DFT results

Crystal	Space group	Case	Theory	Remark	Result
NiRuCaSi2	No. 119	-	MACE-MPA-0 (machine-learned potential)	without LO-TO splitting	ω_max(Γ) 326 cm⁻¹
Zn3Y	No. 62	(001) facet, d_slab = 5.0 Å	r²SCAN	-	near-Fermi-level density of states (DOS, window half-width ≈ 0.2 eV) 0.816 states/eV per atom
TlOCl	-	two-dimensional crystal	r²SCAN	-	ionization potential 7.84 eV
TaSr2RbO5	No. 71	(010) facet, d_slab = 12.5 Å	HSE	-	surface formation energy 0.99 J m-2
Al2InAs3	No. 31	(100) facet, d_slab = 12.3 Å	PBEsol+D3	-	ionization potential 5.15 eV
AuRh4Ti3	No. 166	(10-10) facet, d_slab = 6.3 Å	WC	-	near-Fermi-level density of states (DOS, window half-width ≈ 0.2 eV) 0.827 states/eV per atom
Ga6AlN7	I-4m2	-	SevenNet-l3i5+D3(BJ) (machine-learned potential)	-	incompressibility 181 GPa
FeMnAs	No. 216	-	r²SCAN	doubtful	magnetic moment per atom 0.67 μB/atom
Ga2Rh3Mn	No. 164	-	SevenNet-0 (machine-learned potential)	-	Voigt–Reuss–Hill shear modulus 26.87 GPa; Young's modulus (Voigt–Reuss–Hill average) 76.73 GPa; C11 236.1 GPa; C12 170.5 GPa; C13 130.9 GPa; C33 262.9 GPa
Ti3WSi8	C222	Al substituting for Si (next to 9 Si, 4 Ti and 1 W), 1 in 16	GGA-PBEsol	-	substitution energy E_sub 0.28 eV
WMoSn	I4/mmm	neutral Sn vacancy, 30-atom cell	r²SCAN	-	mean outward NN displacement Δr around the defect -0.049 angstrom; largest displacement magnitude among host-lattice atoms 0.149 angstrom
ZnZrHfMg	No. 99	(110) facet, d_slab = 8.7 Å	r²SCAN	-	mean nearest-neighbour distance 2.853 angstrom; distance between the top and bottom atomic planes of the slab 6.642 angstrom; smallest interatomic separation 2.756 angstrom
Pt3Al	P4/mbm	W substituting for Pt (site 3 of 3), 1 in 24	GGA-PBEsol	doubtful: the cells may differ in a second way, such as a distortion that only some of them made, so their differences needn't come from the stated change	near-Fermi-level density of states (DOS, window half-width ≈ 0.4 eV) 0.522 states/eV per atom
Ga2CuAuLa	No. 129	(110) facet, d_slab = 8.7 Å	r2SCAN+rVV10	-	work function φ 3.96 eV
CaLa2Zn	P4mm	(110) surface, 10.3 Å film	v2-sregTM	-	work function φ 2.93 eV
Ta8Co	I4/mmm	-	GGA-PBEsol	-	near-Fermi-level density of states (DOS, window half-width ≈ 0.2 eV) 0.922 states/eV per atom; Voigt–Reuss–Hill shear modulus 71.63 GPa; Young's modulus (Voigt–Reuss–Hill average) 193.2 GPa; C11 320.0 GPa; C12 156.4 GPa; C13 166.7 GPa